Simulation summary

- LuIn3C6N12 (R3): r²SCAN+SOC hole effective mass mh* harmonically averaged over directions 1.568 m₀, E_mix (ref. Lu2C3N6 and In2C3N6, both R-3c) 4.828 meV per atom
- Na3HCl2 (P-3m1): DFT-r2SCAN (remark: doubtful) hole effective mass mh* harmonically averaged over directions 2.285 m₀
- AgHg2GaTe4 (I-42m): DFT-HSE06 hole effective mass mh* harmonically averaged over directions 0.147 m₀
- Al2Ga3P3Se3 (Pm): optB88-vdW hole effective mass mh* harmonically averaged over directions 0.730 m₀
- RbIrS2 (R-3m): r²SCAN+D3(BJ)-ATM hole effective mass mh* harmonically averaged over directions 0.843 m₀
- Y3InS6 (R3): DFT (LDA) hole effective mass mh* harmonically averaged over directions 0.598 m₀
- Mg4HfSnO8 (F-43m): MGGAC (remark: doubtful) hole effective mass mh* harmonically averaged over directions 1.139 m₀
- NaBeSb (P-6m2): MN12-L (remark: doubtful: the gap is so narrow that the bands may be inverted) hole effective mass mh* harmonically averaged over directions 0.457 m₀
- YGa4BN6 (P3m1): DFT-PBEsol hole effective mass mh* harmonically averaged over directions 1.135 m₀
- Ag2PbI4 (C2/m): DFT-r2SCAN hole effective mass mh* harmonically averaged over directions 1.340 m₀
- Zn3SeTe2 (P63mc): DFT-r2SCAN hole effective mass mh* harmonically averaged over directions 0.277 m₀
- LiCa2SbO (P4/mmm): rMS-RPBEl hole effective mass mh* harmonically averaged over directions 0.156 m₀
- Ga2Al2BN5 (Imm2): DFT-r2SCAN hole effective mass mh* harmonically averaged over directions 0.664 m₀
- KRbMg2As2 (P4mm): rMGGAC hole effective mass mh* harmonically averaged over directions 0.743 m₀
- CaIn2O4 (calcium indium oxide) (Cmcm): DFT-r2SCAN (remark: doubtful) hole effective mass mh* harmonically averaged over directions 1.313 m₀
- Li2ThGeSe3S (Pm): TASK hole effective mass mh* harmonically averaged over directions 0.539 m₀
- Cd2Mg4SOTe4 (C2): DFT-PBEsol hole effective mass mh* harmonically averaged over directions 0.340 m₀, Hill-averaged shear modulus GH 12.33 GPa, E_VRH 33.83 GPa, ν (Hill average) 0.372, aggregate compressional wave velocity VP 3.682 km s⁻¹
- HgAlSBr (P3m1): rVV10 hole effective mass mh* harmonically averaged over directions 0.607 m₀, Hill-averaged shear modulus GH 11.23 GPa, E_VRH 29.04 GPa, second-order elastic constant C11 66.20 GPa, second-order elastic constant C12 20.64 GPa
- Pb4CdS5 (I4/m): BLYP hole effective mass mh* harmonically averaged over directions 0.419 m₀
- ordered ZnSn0.5Ge0.5P0.5As1.5 (P1): r²SCAN+D3(BJ) hole effective mass mh* harmonically averaged over directions 0.131 m₀, E_mix (ref. Zn2Ge2PAs3 and Zn2Sn2PAs3, both C2) 6.439 meV per atom
- Ga2Al3N5 (Imm2): v2-sregTM (remark: doubtful) hole effective mass mh* harmonically averaged over directions 0.816 m₀
- YSc5AlN7 (R3m): r²SCAN+D3(BJ) hole effective mass mh* harmonically averaged over directions 0.406 m₀
- Bi2STeCl2 (P3m1): DFT (LDA) hole effective mass mh* harmonically averaged over directions 1.001 m₀, Hill-averaged shear modulus GH 14.00 GPa, E_VRH 35.90 GPa, second-order elastic constant C11 61.20 GPa, second-order elastic constant C12 24.06 GPa
- KGaGeSe4 (I-4): AK13 (remark: doubtful) hole effective mass mh* harmonically averaged over directions 1.952 m₀